Simulation summary

CsYSTe in R3m was studied in PET-OMat-S (machine-learned potential), where its elastic constant C44 equals 19.43 GPa, its Poisson's ratio (Hill average) equals 0.249, its longitudinal speed of sound in a polycrystal equals 3.577 km/s, its transverse speed of sound in a polycrystal equals 2.067 km/s and its elastic Debye temperature equals 210.1 K. Co₂HfSi₂ in I4/mmm was studied in HSE06 (remark: without LO-TO splitting), where its highest zone-center phonon frequency equals 531 cm-1. Within MACE-MPA-0 (machine-learned potential), CoCrO₃ in R3̄ (remark: without LO-TO splitting) is found to have a highest zone-center phonon frequency of 632 cm-1. Within HSE06, ordered Mg₀.₅Zn₀.₅S in R3̄m is found to have a formation energy of -1.0 eV/atom. Within HSE06, titanium(II) oxide in P6̄2m (-1.6% biaxial strain in the (10-10) plane) is found to have a calculated band gap of 0.0 eV. Within r²SCAN, AuIn3As2Te2 in P-4m2 (+2.25% shear strain between [110] and [001]) is found to have a lowest optical phonon at the zone centre (negative if imaginary) of 15.75 cm⁻¹. Within r²SCAN, Ag₃BiTe₄ in C2/m is found to have a formation energy of -0.1 eV/atom. Cu2CoIrS4 in Pm was studied in PBEsol, where its bulk modulus equals 119 GPa.